{"compound": "Mg2CdN2", "space_group": "I4/mmm", "system": "(110) surface, 8.8 Å film", "method": "r2SCAN", "E_vac − E_CBM [eV]": 3.56}
{"compound": "CdZnO2(100) surface", "space_group": "Pna21, no. 33", "system": "14.7 Å slab", "method": "r2SCAN", "E_vac − E_CBM [eV]": 5.00}
{"compound": "Sb2STe2", "space_group": "P2/m, no. 10", "system": "two-dimensional crystal, N = 3 layers", "method": "rVV10", "E_vac − E_CBM [eV]": 4.84}
{"compound": "Ga3Al2N2P3(100) surface", "space_group": "I-4m2, no. 119", "system": "5.4 Å slab", "method": "PBEsol", "E_vac − E_CBM [eV]": 4.83}
{"compound": "Al3AsSb2(10-10) surface", "space_group": "P63mc, no. 186", "system": "3.7 Å slab", "method": "LDA", "E_vac − E_CBM [eV]": 3.83}
{"compound": "SrSeO4(100) surface", "space_group": "Cmcm, no. 63", "system": "11.2 Å slab", "method": "TASK", "E_vac − E_CBM [eV]": 1.83}
{"compound": "B-type Y2O3(001) surface", "system": "14.0 Å slab", "method": "HISS", "E_vac − E_CBM [eV]": 1.20, "measured": "Y2O3 (Ia-3): electron affinity 1.84 eV"}
{"compound": "CaCoTeO5(110) surface", "space_group": "C2/c, no. 15", "system": "10.1 Å slab", "method": "HSE06", "E_vac − E_CBM [eV]": 3.10}
{"compound": "BaNiGe", "space_group": "Cmce", "system": "(001) surface, 3.9 Å film", "method": "r2SCAN", "E_vac − E_CBM [eV]": 3.76}
{"compound": "RbK2P(110) surface", "space_group": "Fm-3m, no. 225", "system": "16.8 Å slab", "method": "MS1", "E_vac − E_CBM [eV]": 1.75}
{"compound": "YScInN3", "space_group": "Pmmn", "system": "(010) surface, 11.8 Å film", "method": "LDA", "E_vac − E_CBM [eV]": 3.22}
{"compound": "Cd2OTe(110) surface", "space_group": "I-42d, no. 122", "system": "6.1 Å slab", "method": "r2SCAN+rVV10", "E_vac − E_CBM [eV]": 4.26}
{"compound": "LaYO4(010) surface", "space_group": "Cm, no. 8", "system": "5.9 Å slab", "method": "r2SCAN", "E_vac − E_CBM [eV]": 0.98}
{"compound": "Be2ZnSe3(010) surface", "space_group": "Cc, no. 9", "system": "16.9 Å slab", "method": "optB86b-vdW", "E_vac − E_CBM [eV]": 3.40}
{"compound": "Li2CaBr4(110) surface", "space_group": "C2/m, no. 12", "system": "4.0 Å slab", "method": "r2SCAN+D3(BJ)", "E_vac − E_CBM [eV]": 2.33}
{"compound": "Li2BaCd2Ge2(10-11) surface", "space_group": "R-3m, no. 166", "system": "7.8 Å slab", "method": "HSE06", "remark": "doubtful: this k-mesh is coarse for a metal", "E_vac − E_CBM [eV]": 3.09}
{"compound": "SiTe2", "system": "neutral silicon vacancy (V_Si) in a sheet, 24-atom simulation cell", "method": "PBEsol+D3(BJ)", "E_vac − E_CBM [eV]": 3.83}
{"compound": "HfS2Cl2", "space_group": "C2/m, no. 12", "system": "two-dimensional crystal, N = 2 layers", "method": "rev-vdW-DF2", "E_vac − E_CBM [eV]": 4.50}
{"compound": "Tl5BiTe4(100) surface", "space_group": "C2/m, no. 12", "system": "9.6 Å slab", "method": "HSE06", "E_vac − E_CBM [eV]": 3.07}
{"compound": "SiS2", "system": "(010) film, about 12 Å thick, with Se for the outermost S", "method": "HSE06", "E_vac − E_CBM [eV]": 3.68}
{"compound": "KZnSb(11-20) surface", "space_group": "P-6m2, no. 187", "system": "4.5 Å slab", "method": "r2SCAN", "E_vac − E_CBM [eV]": 2.23}
{"compound": "HfSeTe", "space_group": "Pm, no. 6", "system": "two-dimensional crystal, N = 2 layers", "method": "HSE06+D3(BJ)", "remark": "doubtful", "E_vac − E_CBM [eV]": 4.76}
{"compound": "hexagonal GeO2(10-11) surface", "system": "6.9 Å slab", "method": "PBEsol", "E_vac − E_CBM [eV]": 6.03}
{"compound": "Rb2MgHF3", "system": "(100)-oriented film, approximately 10 Å in thickness, {100}-oriented in the parent tetragonal frame, cesium in place of the outermost rubidium", "method": "SOGGA", "E_vac − E_CBM [eV]": 0.79}
{"compound": "CaZn2Bi2", "space_group": "P-3m1", "system": "(11-20) surface, 9.1 Å film", "method": "PBEsol+D3(BJ)", "E_vac − E_CBM [eV]": 3.28}
{"compound": "ZrTiO4", "space_group": "P21", "system": "(001) surface, 5.1 Å film", "method": "SCAN", "E_vac − E_CBM [eV]": 1.77}
{"compound": "MgZrO3(11-20) surface", "space_group": "R-3, no. 148", "system": "5.3 Å slab", "method": "r2SCAN", "E_vac − E_CBM [eV]": 2.35}
{"compound": "Pb4SnS5(100) surface", "space_group": "I4/m, no. 87", "system": "18.6 Å slab", "method": "HISS+SOC", "remark": "doubtful: the cells may differ in a second way, such as a distortion that only some of them made, so their differences needn't come from the stated change", "E_vac − E_CBM [eV]": 3.63}
{"compound": "CaMgS2(001) surface", "space_group": "Cmcm, no. 63", "system": "10.9 Å slab", "method": "SG4", "E_vac − E_CBM [eV]": 1.93}
{"compound": "Pb3Se2Te(11-20) surface", "space_group": "P-3m1, no. 164", "system": "8.8 Å slab", "method": "HSE12s", "E_vac − E_CBM [eV]": 3.55}
{"compound": "MgHgSe2(010) surface", "space_group": "Cm, no. 8", "system": "6.4 Å slab", "method": "LDA", "E_vac − E_CBM [eV]": 4.22}
{"compound": "FrCuO", "space_group": "Cmcm", "system": "(100) surface, 12.2 Å film", "method": "PBEsol", "E_vac − E_CBM [eV]": 1.67}